| Formula | Case | Functional | Remark | Result |
|---|---|---|---|---|
| silicon-I | substitutional Tc impurity, charge +1, spin 1, about Td symmetry, nucleus: Tc with 4 Si at 2.41 to 2.42 Å, part of the defect and with the most spin | r2SCAN on HSE06 geometries | not fully relaxed | spin-up minus spin-down electron count in the atom's Voronoi cell 1.746 electrons |
| 4H-silicon carbide | silicon vacancies, 4H structure, k site of the Si sublattice, defect charge +2, 1e20 defects per cm³, BTE-RTA at 300 K, phonon-carrier scattering excluded | PBEsol (partly with r2SCAN force constants) + T-matrix and Boltzmann transport | the same calculation in r2SCAN missed its lab check on dopants that give free carriers; the defect's scattering is probably a little low; the change in the bonds probably reaches beyond the atoms calculated; rough, as its electronic state depends on the k-points; a lower structure may have been missed; this charge state may not be the stable one; sensitive to a small gap between the defect's levels | frequency below which phonons carry 50% of the heat 2.3 THz; phonon mean free path (MFP) at which cumulative κ reaches 50% of the total 1300 nm |
| an O vacancy in amorphous InGaZnO4 of low density (5.53 g/cm³) | 168-atom sample no. 5, Fermi level at the conduction band minimum, against ½O2 | HSE06 (relaxed in HSE06) | a learned potential made the glass; not checked against measurements | formation energy at the most stable site in charge state 0 2.54 eV |
| amorphous oxide with a metal composition of In:Ga:Zn = 1:1:2 | Zn atom (neighbours O at 1.87, 1.87 and 2.07 Å; H at 1.81 Å; nearest metal In at 2.93 Å; 1.81 Å from the defect) at an O vacancy holding one H (charge +1; as H on metal; the missing O was bonded to 3 In and 1 Zn; nearest metals Zn at 1.9 Å, In at 2.2 Å, In at 2.3 Å, In at 2.7 Å and Zn at 3.6 Å) | LAK on r2SCAN geometries | such values missed their lab check; a learned potential made the glass; includes a lasting rearrangement of the glass | ⁶⁷Zn quadrupole coupling constant (C_Q) -40.2 MHz; EFG asymmetry parameter η 0.77 |
| clean copper (111) surface | reaction HfCp(NMe2)3 → C11H22HfN3* + H* (by C-H scission; HfCp(NMe2)3 = (cyclopentadienyl)tris(dimethylamido)hafnium) at a full inhibitor layer of pyrrole (bound by pyrrole → C4H4N* + ½ H2; 4.0 per nm²), A = 1.48 nm², P = 10 Pa | transition-state theory on rev-vdW-DF2//r2SCAN+rVV10 | not checked against measurements; a product has no bond to the surface, and might desorb; an unconfirmed saddle; the inhibitors move aside, over an unknown barrier; with estimated vibrations | log10 of the backward rate constant (s⁻¹) at 250 °C 7.0 |
| cleavage of the CFBr–I bond in gas-phase CFBrI | - | ωB97M-V//ωB97X-D3(BJ) | not checked against measurements | bond dissociation energy D_0 1.17 eV |
| initially bare InP(110), after adsorbing 4.1 F per nm² | 1.47 nm² cell | r2SCAN+rVV10 | a rebuilt layer, which a real surface needn't reach | ⟨q_Bader⟩ before modification, surface In sites taking up 2 added F 0.90 e; mean QTAIM (Bader) atomic charge of surface In in the modified surface, 2 added F attached 1.33 e; mean interatomic distance, prior to modification, along the In–P back bonds that stay intact, for surface In binding 2 added F 2.543 Å; post-modification average In–P back-bond distance (unbroken bonds) at surface In sites with 2 added F 2.523 Å |
| adsorbed MoO2Br2 on Mo(110) with preadsorbed H at 10.7 atoms/nm² | A = 1.12 nm² | r2SCAN+rVV10//rev-vdW-DF2 | the same calculation in rev-vdW-DF2 missed its lab check on clean surfaces; it may split as it lands | E_ads (negative if bound) -4.93 eV; change in adsorption energy relative to the clean surface (positive = weaker binding) 1.12 eV |